{"formula": "Au1 Na2 O2 Rb1", "sg": "No. 58", "xc": "DFT-r2SCAN", "elastic constant C44 [GPa]": 24.3, "elastic constant C55 [GPa]": 25.2, "elastic constant C66 [GPa]": 33.1}
{"formula": "As4 Hf3 Ni2 Pd2", "sg": "No. 6", "xc": "DFT-r2SCAN", "per-atom electron population of the occupied Hf(5d) states": 3.1, "DOS-weighted average of E − EF over occupied Hf 5d states [eV]": -3.34, "per-atom electron population of the occupied Ni(3d) states": 8.9, "DOS-weighted average of E − EF over occupied Ni 3d states [eV]": -2.12, "per-atom electron population of the occupied Pd(4d) states": 9.2, "DOS-weighted average of E − EF over occupied Pd 4d states [eV]": -3.84}
{"formula": "In1 N1 Ti2", "sg": "No. 166", "xc": "DFT-r2SCAN", "atomic volume [Å³ per atom]": 14.3}
{"formula": "Au1 Fr1 Se3 U1", "sg": "No. 63", "xc": "r2SCAN+rVV10", "mean Fr Bader volume [Å³]": 40.5, "mean Au Bader volume [Å³]": 23.8, "mean U Bader volume [Å³]": 20.5, "mean Se Bader volume [Å³]": 32.5}
{"formula": "C1 La2 Si2 W2", "sg": "No. 12", "xc": "DFT-r2SCAN", "principal component of the electric field gradient at the silicon site [×10²¹ V/m²]": 3.41, "quadrupole asymmetry parameter for silicon": 0.16, "principal component of the electric field gradient at the carbon site [×10²¹ V/m²]": -3.12, "quadrupole asymmetry parameter for carbon": 0.53}
{"formula": "Au1 Ca1 Sb1 Sr1", "sg": "No. 216", "xc": "r2SCAN+rVV10", "electron effective mass m* [mₑ]": 0.19}
{"formula": "Mg7 Sn5", "sg": "No. 12", "xc": "DFT-r2SCAN", "bare intraband plasma frequency ħω_p [eV]": 4.86, "lowest principal unscreened plasma frequency [eV]": 1.52, "lowest bulk plasmon energy [eV]": 12.24, "total solar absorptance of an opaque surface [%]": 41, "daylight transmittance of a 10 nm film [%]": 16, "width of the hyperbolic frequency range [eV]": 0.99}
{"formula": "C1 Cl1 Np1", "sg": "No. 12", "case": "237Np Mössbauer effect", "xc": "r2SCAN+rVV10", "isomer shift (IS) at the Np site relative to NpAl2 [mm/s]": 14}
{"formula": "B3 La1 Mo1", "sg": "No. 11", "xc": "DFT-r2SCAN", "elastic constant C44 [GPa]": 138, "elastic constant C55 [GPa]": 110, "elastic constant C66 [GPa]": 124, "elastic constant C15 [GPa]": -25.1, "elastic constant C25 [GPa]": 7.2, "elastic constant C35 [GPa]": 14.7}
{"formula": "Ga3 Mg1 Rh2", "sg": "No. 65", "xc": "DFT-r2SCAN", "atomic volume [Å³ per atom]": 17.5}
{"formula": "In1 S6 Sc1 Y2", "sg": "No. 146", "xc": "DFT-r2SCAN", "electron effective mass in the ab plane [mₑ]": 0.93, "electron m* (∥ c) [mₑ]": 1.1}
{"formula": "Cr1 Fe1 Mn1 Se4", "sg": "No. 91", "xc": "DFT-r2SCAN", "principal component of the electric field gradient at the manganese site [×10²¹ V/m²]": 0.24, "quadrupole asymmetry parameter for manganese": 0.62, "absolute value of the nuclear quadrupole coupling constant of manganese [MHz]": 1.88, "position of the highest-frequency peak in the manganese NQR spectrum [MHz]": 0.531, "principal component of the electric field gradient at the iron site [×10²¹ V/m²]": 0.78, "quadrupole asymmetry parameter for iron": 0.70}
{"formula": "Ca1 Ge2 Pd4 Y1", "sg": "No. 187", "xc": "DFT-r2SCAN", "lightness (L*)": 70, "a* (CIELAB colour)": 16, "CIELAB yellow-blue coordinate b*": 14, "CIELAB chroma": 21}
{"formula": "Hg1 Se1", "sg": "No. 176", "xc": "r2SCAN+rVV10", "principal component of the electric field gradient at the selenium site [×10²¹ V/m²]": -13.2, "quadrupole asymmetry parameter for selenium": 0.43}
{"formula": "C3 Co3 V4 Zr2", "sg": "No. 15", "xc": "DFT-r2SCAN", "shortest V–C bond length [Å]": 2.00, "shortest Zr–C bond length [Å]": 2.31, "shortest V–Co bond length [Å]": 2.53}
{"formula": "As1 K3 Se3", "sg": "No. 198", "xc": "r2SCAN+rVV10", "principal component of the electric field gradient at the arsenic site [×10²¹ V/m²]": -15.9, "quadrupole asymmetry parameter for arsenic": 0.00, "absolute value of the nuclear quadrupole coupling constant of arsenic [MHz]": 120, "position of the highest-frequency peak in the arsenic NQR spectrum [MHz]": 60.0, "principal component of the electric field gradient at the selenium site [×10²¹ V/m²]": 39.6, "quadrupole asymmetry parameter for selenium": 0.10}